Simulation summary

compound & method & remark & migration barrier of the pair of substitutional Mn and a vacancy on Ir sites (along [001]) [eV] & migration barrier of the pair of substitutional Mn and a vacancy on Ir sites (along [1-20]) [eV] & migration barrier of the Mn interstitial or interstitialcy (along [001]) [eV] & migration barrier of the Mn interstitial or interstitialcy (along [1-20]) [eV] \\
\hline
intergranular diffusion of Mn along the Σ5 (210)[001] symmetrical tilt boundary in fcc Ir & PBEsol & the same calculation in r2SCAN missed its lab check & 1.36 & 1.76 & 1.49 & 2.16 \\